Calculated properties

With r²SCAN+D3(BJ), we obtain for ordered TaSnS$_{3.5}$Se$_{0.5}$ [P3m1] a density of electronic states g(E) within roughly 0.4 eV on either side of the Fermi level of 0.290 states/eV per atom. With r2SCAN, we obtain for Hf$_3$Ru$_2$NiGa$_2$Al [Amm2] a mass density of 11.04 g cm⁻³, a mean distance to the closest neighbouring atom of 2.593 angstrom, an a-axis length of 3.281 angstrom, a unit cell dimension b of 12.34 angstrom, a lattice parameter c of 7.149 angstrom and an average distance from Hf to its 13 nearest neighbors of 2.939 angstrom.